Simulation summary

## CoTi3Zr3Se2 [P-62m, #189]
vdW-DF3-opt1 results
density of states within about 0.4 eV of the Fermi energy: 0.831 states/eV per atom

## CuAuTiHf [P4mm, #99], Co(Cu) center, dopant: Co, 25%
r²SCAN+SOC results
density of states within about 0.4 eV of the Fermi energy: 0.677 states/eV per atom

## MnCuBr6 [C2/m, #12]
rVV10 results
density of states within about 0.4 eV of the Fermi energy: 0.574 states/eV per atom
DOS spin polarization near EF: 32.11 %
maximum spin magnetic moment on a single atom: 2.912 Bohr magnetons

## Ni7Nb2 [C2/m, #12]
r²SCAN+rVV10 results
density of states within about 0.4 eV of the Fermi energy: 0.846 states/eV per atom

## pyrite-type palladium diselenide, Pb(Pd) center, on 1 of 8 sublattice sites
WC results
density of states within about 0.4 eV of the Fermi energy: 0.555 states/eV per atom

## GaB5P6 [P3m1], O substituting for P (site 2 of 6), 16.7% O
HSE results
density of states within about 0.4 eV of the Fermi energy: 0.106 states/eV per atom

## SnPd6Mg5 [P2/m, #10], Zn(Pd) center (next to 7 Mg, 6 Pd and 1 Sn), on 1 of 12 sublattice sites
WC results
density of states within about 0.4 eV of the Fermi energy: 0.351 states/eV per atom

## V2WNbO8 [Cm, #8]
GGA-PBEsol results
density of states within about 0.4 eV of the Fermi energy: 0.456 states/eV per atom
DOS spin polarization near EF: 67.01 %
maximum spin magnetic moment on a single atom: 1.502 Bohr magnetons

## Rh6HfSb [P4/mmm, #123]
r²SCAN+SOC results
density of states within about 0.4 eV of the Fermi energy: 0.683 states/eV per atom

## Sc4CaSe5 [C2/m, #12], Y(Sc) center (site 1 of 2), on 1 of 12 sublattice sites
GGA-PBEsol results
density of states within about 0.4 eV of the Fermi energy: 0.481 states/eV per atom

## Cr2Ti3CN4 [R3m], V substituting for Ti (site 3 of 3), 1 in 12
GGA-PBEsol results
density of states within about 0.4 eV of the Fermi energy: 0.536 states/eV per atom
DOS spin polarization near EF: 24.18 %
total magnetic moment per cell: 15.04 Bohr magnetons
maximum spin magnetic moment on a single atom: 2.056 Bohr magnetons

## GaPt3La2Si4 [P-4m2, #115]
HISS results
density of states within about 0.4 eV of the Fermi energy: 0.253 states/eV per atom

## PdPtFe2 [P2/m, #10], Zn(Pt) center, on 1 of 8 sublattice sites
r²SCAN results
density of states within about 0.4 eV of the Fermi energy: 0.605 states/eV per atom
DOS spin polarization near EF: -59.34 %
total magnetic moment per cell: 55.33 Bohr magnetons
maximum spin magnetic moment on a single atom: 3.262 Bohr magnetons

## WSnS2Se2, sheet
LDA results
density of states within about 0.4 eV of the Fermi energy: 0.388 states/eV per atom

## ZnAu4Ge [Fddd, #70]
GGA-PBEsol results
density of states within about 0.4 eV of the Fermi energy: 0.368 states/eV per atom

## Au14MnGe [Amm2, #38]
r²SCAN+rVV10 results
density of states within about 0.4 eV of the Fermi energy: 0.339 states/eV per atom
DOS spin polarization near EF: -3.79 %
maximum spin magnetic moment on a single atom: 4.372 Bohr magnetons

## Sc4Y2Ge3O2 [I4/mmm, #139]
LDA results
density of states within about 0.4 eV of the Fermi energy: 0.520 states/eV per atom

## BaAg2Sn2 [Fmmm]
MS-PBEl results
density of states within about 0.4 eV of the Fermi energy: 0.387 states/eV per atom

## AlMg3Ba2 [R-3m, #166]
MS1 results
density of states within about 0.4 eV of the Fermi energy: 0.772 states/eV per atom

## Co2Ti2Y [I4/mmm, #139], Cu(Co) center, on 1 of 10 sublattice sites
rMS-RPBEl results
density of states within about 0.4 eV of the Fermi energy: 0.803 states/eV per atom

## W3Mo3Al2 [Pmm2], In substituting for Al (site 1 of 2), 1 in 8
HSE results
density of states within about 0.4 eV of the Fermi energy: 0.345 states/eV per atom

## CaMg8Y3 [P3m1], neutral Y vacancy (next to 12 Mg and 4 Y), 36-atom cell
r²SCAN results
density of states within about 0.4 eV of the Fermi energy: 0.837 states/eV per atom

## B20 NiSi [P213], Pb substituting for Ni, 6.25% Pb
HSEsol results
density of states within about 0.4 eV of the Fermi energy: 0.224 states/eV per atom

## Al9PtMo2 [R3, #146], Ga(Al) center (site 3 of 5), on 1 of 36 sublattice sites
r²SCAN results
density of states within about 0.4 eV of the Fermi energy: 0.377 states/eV per atom

## Rb3As2 [C2/c, #15], neutral Li(i) center, supercell of 30 atoms
GGA-PBEsol results
density of states within about 0.4 eV of the Fermi energy: 0.734 states/eV per atom

## AlCr4W [F-43m, #216], neutral W(Cr) center, supercell of 24 atoms
r²SCAN results
density of states within about 0.4 eV of the Fermi energy: 0.585 states/eV per atom

## V2TiZrSi8 [P1, #1], neutral Va(Si) center (next to 6 Si, 2 Ti, 2 V and 2 Zr), supercell of 36 atoms
r²SCAN+rVV10 results
density of states within about 0.4 eV of the Fermi energy: 0.396 states/eV per atom

## SnAg2Au9 [P4/mmm, #123], neutral Ag(Au) center (site 3 of 4), supercell of 24 atoms
HSE results
density of states within about 0.4 eV of the Fermi energy: 0.275 states/eV per atom

## Mn2CoGe [F-43m], Re substituting for Ge, 1 in 8
r²SCAN+rVV10 results
remark: doubtful
density of states within about 0.4 eV of the Fermi energy: 0.545 states/eV per atom
DOS spin polarization near EF: -24.69 %
total magnetic moment per cell: 63.78 Bohr magnetons
maximum spin magnetic moment on a single atom: 3.701 Bohr magnetons

## PdPtSn [P-62m], Ag substituting for Pt, 1 in 9
HSE results
density of states within about 0.4 eV of the Fermi energy: 0.186 states/eV per atom

## CaLa3Te4 [P63/mmc], neutral La interstitial, 64-atom cell
r²SCAN results
density of states within about 0.4 eV of the Fermi energy: 0.624 states/eV per atom

## AlB2N2P [P3m1, #156], Si(N) center (site 2 of 4), dopant: Si, 6.25%
LDA results
density of states within about 0.4 eV of the Fermi energy: 0.091 states/eV per atom